First-principles data

Calculations on Pb2MgSSe2 (space group I4mm, tetragonal) with PET-OMAD-S (machine-learned potential) yield an average volume per atom of 25.1 Å3/atom.
Calculations on Au4Si (space group I-42m, tetragonal) with DFT-r2SCAN yield an average volume per atom of 18.0 Å3/atom.
With BEEF-vdW, we obtain for BaAu2SiS3Se (space group C2, monoclinic) (C2 ordering, 50% unlike pairs) (remark: doubtful: it includes the strain energy of another functional's geometry) an enthalpy of formation of -0.89 eV/atom.
Calculations on 1T-HfSe2 (space group P-3m1) (+3% uniaxial strain along [0001]) with HSE06+D3 yield an average volume per atom of 26.2 Å3/atom.
With DFT-r2SCAN, we obtain for Co7Ag (space group Fm-3m, cubic) an enthalpy of formation of 0.21 eV/atom.
Calculations on RhInCu2 (space group Pmm2, orthorhombic) with optB88-vdW yield a calculated bandgap energy of 0.00 eV.
With DFT (LDA), we obtain for SrAlB2O6 (space group R-3, rhombohedral) (at 8 GPa) a DOS within ~0.2 eV of EF of 0.768 states/eV per atom.
Calculations on RhCo3 (space group P-6m2) (+1% uniaxial strain along [0001], other dimensions held) with DFT-PBEsol yield a net magnetization of 1.39 μ_B/atom.
With MACE-MPA-0 (machine-learned potential), we obtain for V8Ni (space group I4/mmm, tetragonal) an elastic stiffness c44 of 42.92 GPa, a polycrystalline Poisson's ratio ν (Hill average) of 0.382, a longitudinal sound speed in the polycrystalline material of 6.276 km/s, a transverse sound velocity vt of the polycrystalline aggregate of 2.743 km/s and a θD from the mean sound velocity of 391.4 K.
With BEEF-vdW, we obtain for Y4Hf3Zr3O18 (space group Cm) (at 5 GPa) an average volume per atom of 14.0 Å3/atom.
With PET-OMat-S (machine-learned potential), we obtain for ZnCu2Al2S6 (space group P1, triclinic) an enthalpy of formation of -0.66 eV/atom.
Calculations on SrBiCuS2Se (space group Cmcm) with DFT-r2SCAN yield a D_calc of 5.789 g/cm³, a mean nearest-neighbour (NN) spacing of 2.578 Å, an a of 4.042 Å, a b-axis length of 13.27 Å, a length of lattice vector c of 10.77 Å and an average of the 6 shortest interatomic distances from the Bi site of 2.858 Å.